DFT (r2SCAN) predicts that SrIr2O6 (P-31m, no. 162) has a nearest neighbours (Ir–O) of 1.96 Å and a nearest neighbours (Sr–O) of 2.52 Å. r2SCAN+rVV10 predicts that CuAu-ordered CuAlSe2 has a nearest neighbours (Al–Se) of 2.46 Å and a nearest neighbours (Cu–Se) of 2.46 Å. r2SCAN+rVV10 gives BaBi2O4 (C2/m, no. 12) a nearest neighbours (Bi–O) of 2.02 Å and a nearest neighbours (Ba–O) of 2.64 Å. DFT (r2SCAN) predicts that Cr3Se3S (Cm) has a nearest neighbours (Cr–S) of 2.40 Å and a nearest neighbours (Cr–Se) of 2.49 Å. DFT (r2SCAN) predicts that wadeite-type Rb2SnSi3O9 has a nearest neighbours (Si–O) of 1.60 Å, a nearest neighbours (Sn–O) of 2.04 Å and a nearest neighbours (Rb–O) of 2.92 Å. r2SCAN+rVV10 predicts that CsDyS2 (R-3m) has a nearest neighbours (Dy–S) of 2.76 Å and a nearest neighbours (Cs–S) of 3.46 Å. r2SCAN+U predicts that Ruddlesden-Popper La2CoO4 (I4/mmm, no. 139) has a nearest neighbours (Co–O) of 1.94 Å and a nearest neighbours (La–O) of 2.30 Å. DFT (r2SCAN) predicts that Hf3Zn3N (Fd-3m, no. 227) has a nearest neighbours (Hf–N) of 2.24 Å and a nearest neighbours (Zn–Zn) of 2.57 Å.